First-principles data

formula & symmetry & system & method & remark & result \\
\hline
CdInSbS & R3m, rhombohedral & T/K = 300 & r2SCAN+rVV10 & - & lattice heat conductivity 6.9 W/(m·K); lattice thermal conductivity κ_l in the absence of isotopic disorder 7.0 W/(m·K); κ_lat (grain size 100 nm) 3.2 W/(m·K); lattice thermal diffusivity 5.2 mm²/s; isochoric heat capacity per unit volume 1.32 MJ/(m³ K); heat-capacity-weighted anharmonic linewidth-to-frequency ratio in percent 1.7 \\
Nd2TeS2 & P-3m1 & at 300 K & r2SCAN+rVV10 & - & third-order force as a percentage of the second-order force for classical thermal displacements 19; four-phonon percentage of the total scattering rate of heat-carrying phonons 10; Wigner coherence term as a percentage of total κ_L 2 \\
SrHg3 & P6_3/mmc, hexagonal & - & r²SCAN & - & superconducting transition temperature for μ* = 0.10 3.1 K; superconducting transition temperature for μ* = 0.16 2.1 K \\
LiAg3O2 & Ibam, orthorhombic & - & r2SCAN with spin–orbit coupling & The undoped crystal's own electrons and holes change the coefficient by 10 μV/K or more up to 10¹⁸ per cm³ at 900 K, and the second set's often at heavier doping and lower temperature too. Those values hang on the gap, and on giving electrons and holes the same relaxation time. r2SCAN usually makes a gap too narrow. HSE06 gives these bands a gap of 1.83 eV & intrinsic Seebeck coefficient along the a axis at 600 K -150 μV/K; intrinsic Seebeck coefficient along the a axis at 900 K -280 μV/K; Seebeck coefficient S_b of the undoped material at 600 K -584 μV/K; Seebeck coefficient S_b of the undoped material at 900 K -495 μV/K; intrinsic S_cc(600 K) 385 μV/K; intrinsic S_cc(900 K) 178 μV/K \\
ZnInAlSe4 & I-4, tetragonal & - & r2SCAN+rVV10 and r2SCAN & - & single-crystal elastic constant C11 60.2 GPa; single-crystal elastic constant C12 28.8 GPa; single-crystal elastic constant C13 35.1 GPa; single-crystal elastic constant C33 60.4 GPa; single-crystal elastic constant C44 33.9 GPa; single-crystal elastic constant C66 29.8 GPa \\
CsPrZnTe3 & Cmcm, orthorhombic & T/K = 300 & r2SCAN+rVV10 & - & median heat-carrier speed in the least thermally conductive direction 0.82 km/s; median lifetime of the phonons responsible for heat conduction along the hardest heat-flow direction 14 ps \\
potassium difluorophosphate & Pnma, orthorhombic & - & r²SCAN & - & highest polar LO phonon frequency 1369 cm⁻¹ \\
BaSr3O4 & Cmmm, orthorhombic & - & r²SCAN & - & root-mean-square displacement of barium atoms along a at 298 K 0.083 Å; rms vibrational amplitude of Ba in the b direction at 298 K 0.082 Å; 298 K rms displacement ⟨u_c²⟩^(1/2) of barium atoms 0.083 Å; root-mean-square displacement of strontium atoms along a at 298 K 0.082 Å; rms vibrational amplitude of Sr in the b direction at 298 K 0.083 Å; 298 K rms displacement ⟨u_c²⟩^(1/2) of strontium atoms 0.082 Å \\